Simulation summary

Crystal; Symmetry; Functional; Magnetic moment per atom [μB/atom]
monoclinic KCoHfSe₃; P2₁/m, #11; DFT-r2SCAN; 0.00
monoclinic AgRhPuO₆; C2/c, #15; DFT-r2SCAN; 0.14
orthorhombic Mg₄CoSn; Immm, #71; DFT-r2SCAN; 0.18
orthorhombic SrYNi₁₀; Pmmm, #47; DFT-r2SCAN; 0.36
hexagonal K₃EuGe₂O₇; P6₃/mmc, #194; DFT-r2SCAN; 0.46
orthorhombic RbNp₂S₆; Immm, #71; r2SCAN+rVV10; 0.00
orthorhombic TiTaMn; Imma, #74; DFT-r2SCAN; 0.16
V6GeSi; Pm-3; DFT-r2SCAN; 0.17
monoclinic MnRhIr₄; C2/m, #12; DFT-r2SCAN; 0.00
tetragonal Ra₂CuPoO₆; I4/mmm, #139; r2SCAN+U; 0.00
Cs4AgCa3F12; Im-3m; DFT-r2SCAN; 0.00
tetragonal Y₃MnPd₁₂; P4/mmm, #123; DFT-r2SCAN; 0.00